Simulation summary

[r2SCAN+rVV10] melt-quenched amorphous N53O5Si42 (2.909 g/cc) (remark: a learned potential made the glass): average Z*(N) = -2.43 e, average Z*(O) = -2.02 e, average Z*(Si) = 3.29 e
[r2SCAN+rVV10] melt-quenched amorphous Nb0.71Bi0.29O2.21 (remark: a learned potential made the glass): average Z*(Bi) = 4.56 e, average Z*(Nb) = 5.96 e, average Z*(O) = -2.52 e
[r2SCAN+rVV10] melt-quenched amorphous Zn0.65In0.25Al0.1O1.175 (remark: a learned potential made the glass): average Z*(Al) = 2.71 e, average Z*(In) = 3.17 e, average Z*(O) = -2.07 e, average Z*(Zn) = 2.11 e
[r2SCAN+rVV10] melt-quenched amorphous HfAlOxNy (Hf:Al = 58:42, O:N = 93:7) (remark: a learned potential made the glass): average Z*(Al) = 2.93 e, average Z*(Hf) = 4.77 e, average Z*(N) = -2.80 e, average Z*(O) = -2.28 e